Simulation summary

Au6InSn (Cmmm), +1.5% shear strain between [100] and [010] / r²SCAN / mean NN distance: 2.802 Å / d_min(Sn–first shell): 2.837 Å / first-shell Sn bond distance (max.): 3.006 Å
V3NbMn2 intermetallic (No. 123) / GGA-PBEsol / C33: 257.8 GPa / C44: 69.34 GPa / Poisson's ratio (Hill): 0.365 / polycrystalline longitudinal sound velocity: 6.394 km/s / transverse elastic wave velocity in the polycrystal: 2.950 km/s / Θ_D (elastic): 423.4 K
CmCl3 (No. 176) / r²SCANh / maximum atom-resolved spin moment: 6.558 μ_B
Mg2LuSbO6 (R3) / GGA-PBEsol / formation energy per atom: -2.61 eV per atom
Mn4SnSb3 (manganese tin antimonide) (No. 187), UUD spin structure / r²SCAN / net magnetic moment μ: 0.68 μ_B/atom
TiCu2Ga5 intermetallic (No. 139), (001) in-plane biaxial strain of -1% / GGA-PBEsol / DOS within ~0.2 eV of E_F: 0.284 states/eV per atom / E(ε) − E(0): 1.393 meV atom⁻¹ / mean in-plane stress σ_∥ (positive = tensile): -1.630 GPa
Rh6CoNiAl8 intermetallic (No. 139), (001) in-plane biaxial strain of +3% / r²SCAN+rVV10 / volume: 13.2 A^3/atom
BaIn4GeSi2 (P4/mmm) / HSE / DOS within ~0.2 eV of E_F: 0.324 states/eV per atom